Task: estimate the DFT (r2SCAN) result for an O atom (bonded to 1 In and 3 Zn; 3.47 Å from the defect) at an O vacancy (charge 0; the missing O was bonded to 3 Zn; nearest metals Zn at 1.6 Å, Zn at 1.7 Å, Zn at 2.1 Å, Zn at 3.0 Å and Zn at 3.0 Å) in amorphous In-Ga-Zn-O (In:Ga:Zn = 1:1:4) (remark: such values missed their lab check; a learned potential made the glass).
Answer: quadrupole coupling C_Q of ¹⁷O 2.29 MHz and field-gradient asymmetry η 0.75

Task: estimate the rev-vdW-DF2 result for the reaction TaH2(NH2)Cp2* → TaH2Cp2* + NH2* on N-terminated ε-TaN(10-11) (remark: this method missed its lab check; the barrier may be too low, as DFT didn't follow the whole path).
Answer: activation barrier from the adsorbed reactant 1.12 eV